Computed values

crystal & symmetry & method & r2SCAN-BTE κ$_{l}$ ∥ a at 300 K [W/(m·K)] & κ$_{lat}$,b (300 K, BTE, r2SCAN) [W/(m·K)] & c-axis κ$_{lat}$ at 300 K from first-principles Boltzmann transport (r²SCAN) [W/(m·K)] & phonon mean-free-path at a normalised accumulated thermal conductivity of 0.5 at 300 K (Peierls–Boltzmann equation, r²SCAN) [nm] & isotropic average of the lattice thermal conductivity tensor at 300 K without isotopic disorder (phonon Boltzmann equation, r2SCAN meta-GGA) [W/(m·K)] & relative weight of four-phonon processes in the scattering of heat-conducting phonons at 300 K (r2SCAN Boltzmann transport) [%] \\
\hline
Cu$_{2}$MgSiSe$_{2}$S$_{2}$ & C2 & r2SCAN & 4.54 & 4.50 & 4.76 & 133.8 & 4.53 & 12.3 \\
Ga2SnO4F2 & Pnma & r2SCAN & 5.59 & 6.56 & 5.48 & 49.0 & 5.94 & 4.3 \\
chalcopyrite magnesium germanium phosphide & - & r2SCAN & 22.54 & 22.54 & 25.84 & 195.4 & 24.97 & 6.0 \\
NaSb & P2$_{1}$/c & r2SCAN & 0.54 & 1.04 & 0.54 & 15.0 & 0.72 & 8.6 \\